Simulation summary

PBEsol predicts that adsorbed atomic H on the (111) surface of Cu [Fm-3m] (unreconstructed, with the B step (close-packed, with a triangular microfacet), on the vicinal (332) surface with terraces 11.7 Å wide, one H per 7.6 Å of step) (remark: not checked against measurements; sensitive to the k-mesh) has a binding energy to the step (from its best terrace site to its best step site, positive if it gathers at steps) of 0.08 eV, a change in the step energy per length (on moving the H from the terrace to the step) of -11 meV/Å, a log10 of the ratio of its best step site's occupancy to its best terrace site's (dilute Boltzmann estimate at 25 °C) of 1.4, a log10 of the ratio of its best step site's occupancy to its best terrace site's (dilute Boltzmann estimate at 200 °C) of 0.9 and a log10 of the ratio of its best step site's occupancy to its best terrace site's (dilute Boltzmann estimate at 400 °C) of 0.6. HSE06 on r2SCAN+rVV10 geometries predicts that B1-phase Al0.83Sc0.17N with In occupying 4.17% of cation sites (fully relaxed Al38Sc8In2N48 supercell, one special quasi-random structure) (remark: the same calculation in r2SCAN+rVV10 missed its lab check) has an energy relative to the wurtzite phase of 255.5 meV per formula unit. scalar-relativistic CCSD(T) gives the Ar + Tc system (two neutral atoms in free space) (ΔE = E_pair − ΣE_atom, lowest electronic state identified) (remark: not checked against measurements) an interaction energy (0.3 Å apart) of 5500.3 eV, an interaction energy (0.35 Å apart) of 3831.5 eV, an interaction energy (0.4 Å apart) of 2663.7 eV, an interaction energy (0.45 Å apart) of 1904.0 eV, an interaction energy (0.5 Å apart) of 1403.7 eV and an interaction energy (0.6 Å apart) of 812.6 eV. r2SCAN+rVV10 gives the originally adsorbate-free (111) facet of bixbyite Y2O3 after an uptake of 1.5 HCl per nm² (A = 1.94 nm² per surface cell) (remark: from a provisional projection) a mean ICOHP of the intact back bonds to O before the modification (surface Y bonded to 1 Cl of the added atoms) of -4.04 eV and a mean ICOHP of the intact back bonds to O after the modification (surface Y bonded to 1 Cl of the added atoms) of -3.72 eV. HSE06 predicts that a vacant Sn site in cassiterite (SnO2) (charge -1, spin 1/2, about C1 symmetry, nucleus: O with 1 O at 1.31 Å and 2 Sn at 2.25 to 2.26 Å, 1.31 Å from the atom with the most spin) (remark: the state is in doubt) has an isotropic ¹⁷O hyperfine coupling a of -39.8 MHz, an axial ¹⁷O hyperfine coupling b (A∥ = a + 2b) of -61.7 MHz, a quadrupole coupling eQVzz/h of ¹⁷O of -13.7 MHz, a field-gradient asymmetry η of 0.40, a net spin on the atom (in its Voronoi cell) of 0.342 electrons and a net s spin on the atom (in its PAW sphere) of 0.007 electrons. r2SCAN+rVV10 predicts that wz-Al0.75Sc0.25N alloyed with P at an anion fraction of 8.33% (stress-free, one Al36Sc12P4N44 SQS, most favourable unconstrained ferroelectric reversal path identified in a cell of 48 f.u.) has a volume per cation site (at the transition state) of 23.88 Å³, a c/a ratio (at the transition state) of 1.528 and a calculated band gap (at the transition state) of 2.12 eV. scalar-relativistic r2SCAN gives the He + O system (two neutral atoms in free space) (ΔE = E_pair − ΣE_atom, lowest electronic state identified) (remark: not checked against measurements) an interaction energy (0.25 Å apart) of 274.7 eV, an interaction energy (0.3 Å apart) of 178.2 eV, an interaction energy (0.35 Å apart) of 117.8 eV, an interaction energy (0.4 Å apart) of 78.89 eV, an interaction energy (0.45 Å apart) of 53.37 eV and an interaction energy (0.5 Å apart) of 36.42 eV. r2SCAN with HSE06 band edges gives a Na-on-Si substitution in 4H-SiC (at the 2a Wyckoff position with 4 C nearest neighbours, average distance 1.88 Å) (remark: the host's gap may be too narrow) a transition level above valence band (0/-1) of 1.62 eV, a transition level below conduction band (0/-1) of 1.52 eV, a transition level above valence band (-1/-2) of 2.05 eV and a transition level below conduction band (-1/-2) of 1.09 eV. r2SCAN+rVV10 predicts that trimethylaluminium adsorbed on a full inhibitor layer of butanethiol (bound by BuSH → C4H9S* + ½ H2; 5.7 per nm²), less one molecule per cell, on bare Ru(0001) (1.57 nm² cell) (remark: not checked against measurements) has a molecular adsorption energy (negative if bound) of -0.42 eV. rev-vdW-DF2 predicts that solid Ti2(C4H10Se2)Cl8 (C4H10Se2 has SMILES CC[Se][Se]CC) (molecular solid, space group P3121, 3 formula units in the primitive cell) (remark: this method missed its lab check on differences between like compounds; melting and decomposition are ignored; this method overstates metal-organics' vapor pressures, on average over tenfold; this functional's sublimation energies depend on the pseudopotentials) has a log10 of the vapor pressure in Pa (25 °C) of -7.8, a log10 of the vapor pressure in Pa (175 °C) of 0.2, a log10 of the vapor pressure in Pa (225 °C) of 1.8, a log10 of the vapor pressure in Pa (275 °C) of 3.1 and a sublimation temperature at a vapor pressure of 1 Torr of 509 K. RPBE + defect scattering theory gives Al2Lu [Fd-3m] (remark: not checked against measurements; this defect holds the excess only below a site fraction of about 1e-11 at 400 °C) a residual resistivity per at.% of excess Lu (dilute limit, with Al vacancy as the compensating defect) of 69.9 μΩ cm. transition-state theory on rev-vdW-DF2//r2SCAN+rVV10 predicts that the reaction SiH3Cl(g) → SiH2Cl* + H* (dissociative adsorption) at the two atoms of one dimer (bare Ge and bare Ge) on adsorbate-free Ge(001)-(2×1) (lateral cell area of 2.56 nm²) (remark: r2SCAN+rVV10 missed its lab check on barriers) has a log10 of the rate of crossing the barrier in s⁻¹ (from the gas at 1 Torr, per free site, 300 °C) of -0.6, a log10 of the rate of crossing the barrier in s⁻¹ (from the gas at 1 Torr, per free site, 400 °C) of -0.2, a log10 of the rate of crossing the barrier in s⁻¹ (from the gas at 1 Torr, per free site, 500 °C) of 0.1, a log10 of the rate constant of crossing the barrier in s⁻¹ (from the adsorbed state, 300 °C) of 7.7, a log10 of the rate constant of crossing the barrier in s⁻¹ (from the adsorbed state, 400 °C) of 8.3 and a log10 of the rate constant of crossing the barrier in s⁻¹ (from the adsorbed state, 500 °C) of 8.8. HSE06 predicts that two H trapped at one O vacancy in amorphous In–Ga–Zn–O with an In:Ga:Zn cation ratio of 1:1:4 (remark: a learned potential made the glass; not checked against measurements; a larger cell would probably lower r2SCAN's barrier at some sites) has a standard deviation over sites of the lowest single-hop barrier (charge 0, from two H on metals to H2) of 0.31 eV. HSE06 (partly with r2SCAN force constants) + T-matrix and Boltzmann transport predicts that a Ca-on-Al substitution in corundum (Al2O3) (defects of charge -1 at 1×10²⁰ cm⁻³, no scattering by free electrons or holes, mean over crystal directions) (remark: the same calculation in r2SCAN missed its lab check on dopants that give free carriers) has a lattice thermal conductivity at 300 K (with only the defect's mass change) of 36.6 W/(m K). optB88-vdW//r2SCAN+rVV10 predicts that the reaction WF6 → WF5* + F* (with further changes of bonds) on disordered RuO2 on Ru(0001) with an OH density of 3.8 nm⁻² (ruthenium native-oxide model) (slab cell with a surface area of 1.57 nm²) (remark: r2SCAN+rVV10 missed its lab check on barriers; includes a rearrangement of the surface; its electronic state is in doubt; one patch of a glass that a learned potential made) has an activation barrier (from the adsorbed state) of 0.53 eV. r2SCAN+rVV10 predicts that a Pca2_1 Hf0.5Zr0.5O2 (101) slab in vacuum (3 cation layers) (polar axis along c, alternating Hf and Zr planes, clean surfaces labeled by the as-cut polarization) (remark: not checked against measurements) has an energy of the crystal that it was cut from relative to the bulk monoclinic (P21/c) phase of 38.7 meV per cation.